(001) RuPd2NiGe2 surface (P4_2/nmc), 19.1 Å thick film | HSE06 (remark: doubtful: it includes the strain energy of another functional's geometry) | surface energy σ 1.28 J m-2
(10-10) ScZrIn surface (P6_3/mmc), 8.6 Å thick film | PET-OMat-S (machine-learned potential) | surface energy σ 1.28 J m-2